compound  space group  system  functional  remark  result
Pt3Nb4P8  P-4m2  with the lattice vectors of Nb4Ni3P8  GGA-PBE  -  electronic density of states near the Fermi level (within about 0.4 eV) 0.418 states/eV per atom
SbVSe4  P6_3/mmc  -  DFT-LDA  -  electronic density of states near the Fermi level (within about 0.4 eV) 0.670 states/eV per atom; degree of spin polarisation around EF 39.88 %; largest single-site spin moment (m_max) 1.150 μ_B
Ni2CoB3  C2/m  at p = 6 GPa  GGA-PBEsol  -  electronic density of states near the Fermi level (within about 0.4 eV) 0.362 states/eV per atom
TaMo2ReS8  Pmm2  -1.5% biaxial strain in the (010) plane  rev-vdW-DF2  -  electronic density of states near the Fermi level (within about 0.4 eV) 0.433 states/eV per atom; energy relative to the unstrained structure 6.572 meV/atom; mean in-plane stress σ∥ (positive = tensile) -3.578 GPa
MoTaN2  C2/m  -  GGA-PBEsol  -  electronic density of states near the Fermi level (within about 0.4 eV) 0.377 states/eV per atom
ordered Ta0.25Nb0.75O2  Cmmm  uniaxial strain ∥ [001]: +1%  r2SCAN meta-GGA  -  electronic density of states near the Fermi level (within about 0.4 eV) 0.322 states/eV per atom; energy relative to the unstrained structure 0.538 meV/atom; σ_uniaxial (tensile > 0) 1.755 GPa
Nb3Ti2HfN6  C2/m  uniaxial strain ∥ [001]: -1%  GGA-PBE  -  electronic density of states near the Fermi level (within about 0.4 eV) 0.415 states/eV per atom
ordered Ta0.5Nb0.5C  Cm  uniaxial strain ∥ [100]: -3%  GGA-PBE  -  electronic density of states near the Fermi level (within about 0.4 eV) 0.332 states/eV per atom; energy relative to the unstrained structure 14.92 meV/atom; σ_uniaxial (tensile > 0) -14.09 GPa
Sn3La5  P6_3/mcm  -  GGA-PBE  -  electronic density of states near the Fermi level (within about 0.4 eV) 1.087 states/eV per atom
HgCu5  P3m1  -  GGA-PBE  -  electronic density of states near the Fermi level (within about 0.4 eV) 0.310 states/eV per atom
Co6NbGe4Si2  P-6m2  -  vdW-DF-cx  -  electronic density of states near the Fermi level (within about 0.4 eV) 0.768 states/eV per atom
VTiO4  Pmc2_1  -  r2SCAN meta-GGA  -  electronic density of states near the Fermi level (within about 0.4 eV) 0.130 states/eV per atom; degree of spin polarisation around EF 96.21 %; largest single-site spin moment (m_max) 0.777 μ_B
Hf2CN  R-3m  -  GGA-PBEsol  -  electronic density of states near the Fermi level (within about 0.4 eV) 0.222 states/eV per atom
Re2Sn2S7Se  P3m1  -  PBE+D3(BJ)  -  electronic density of states near the Fermi level (within about 0.4 eV) 0.348 states/eV per atom
ordered TiSi0.625Ge0.375  Pm  (001) plane strained biaxially by +2%  DFT-LDA  -  electronic density of states near the Fermi level (within about 0.4 eV) 0.628 states/eV per atom
ordered TiGe0.25Si1.75  C2  +2.4% strain along the [001] axis, no transverse cell relaxation  GGA-PBEsol  -  electronic density of states near the Fermi level (within about 0.4 eV) 0.392 states/eV per atom
Mo3TiSe4Te4  Pm  -  rev-vdW-DF2  -  electronic density of states near the Fermi level (within about 0.4 eV) 0.501 states/eV per atom
Co4B3  C2/c  at p = 10 GPa  r2SCAN meta-GGA  -  electronic density of states near the Fermi level (within about 0.4 eV) 0.772 states/eV per atom; degree of spin polarisation around EF -52.22 %; largest single-site spin moment (m_max) 0.942 μ_B
Ti3Mo3Al2C4  P3m1  -  WC  -  electronic density of states near the Fermi level (within about 0.4 eV) 0.498 states/eV per atom
W2MoS9  Cmmm  at p = 2 GPa  GGA-PBE  -  electronic density of states near the Fermi level (within about 0.4 eV) 0.637 states/eV per atom
ordered Hf0.5Zr0.5N  P4mm  (001) plane strained biaxially by -1%  GGA-PBE  -  electronic density of states near the Fermi level (within about 0.4 eV) 0.293 states/eV per atom
Al3Hf3C5  P6_3/mmc  (0001) plane strained biaxially by +1%  r2SCAN meta-GGA  -  electronic density of states near the Fermi level (within about 0.4 eV) 0.078 states/eV per atom; energy relative to the unstrained structure 3.867 meV/atom; mean in-plane stress σ∥ (positive = tensile) 5.112 GPa
VMg2O4  Fd-3m  non-spin-polarized  LAK  doubtful: the average over energy may be far from the value at the Fermi level itself, and can even change the other way  electronic density of states near the Fermi level (within about 0.4 eV) 0.608 states/eV per atom
TiZrCrN3  P3m1  -  GGA-PBE  -  electronic density of states near the Fermi level (within about 0.4 eV) 0.341 states/eV per atom; largest single-site spin moment (m_max) 1.998 μ_B